ReRuFeAl (F-43m) / optPBE-vdW / density of states within about 0.2 eV of the Fermi level: 0.975 states/eV per atom / mean Fermi velocity: 2.036 10⁵ m/s / spin polarisation near the Fermi level: 65.53 % / shear modulus (Hill average): 40.58 GPa / Young's modulus (Hill average): 115.0 GPa / elastic constant C11: 239.9 GPa
Pb3Te2Br2 (C2/m), (001) in-plane biaxial strain of -0.75% / TASK / calculated smallest direct gap: 2.166 eV